Within PBEsol, In$_4$PAs$_2$Sb in Cm is found to have a volume of 28.9 Å³/atom.
Within PBE+D3(BJ), Mo2S3Te in Imm2 is found to have a volume of 19.1 Å³/atom.
Ta$_2$Nb$_2$CN$_3$ in I4/mmm was studied in PBEsol, where its volume equals 10.6 Å³/atom.
Within PW91, CdMgTe$_2$ in P4/mmm is found to have a volume of 28.1 Å³/atom.